- Cu3In2AlO6 in C2/m: r2SCAN meta-GGA magnetic moment 0.00 μB/atom
- NiGeO₂ in No. 1: HSE06 hybrid DFT frequency of the highest optical mode at Γ calculated with the HSE06 hybrid functional, neglecting LO–TO splitting 786 cm-1, dS/dΩ of the strongest Raman line with ω > 50 cm⁻¹ (HSE06) 381.6 10⁻⁹ per cm and steradian, total Raman dS/dΩ (HSE06, non-LO modes with ω > 50 cm⁻¹) 1293.4 10⁻⁹ per cm and steradian, HSE06 area fraction of the strongest peak in the Raman spectrum 30 %, wavenumber of the most intense Raman band calculated with HSE06 103 cm-1